Simulation summary

PtSn2ZrSe8 (space group C2) by BEEF-vdW -> hole mass (harmonic mean over directions) 0.423 m_e
CdMgRb2F6 (space group Fm-3m) by DFT (PBEsol) (remark: doubtful) -> hole mass (harmonic mean over directions) 6.741 m_e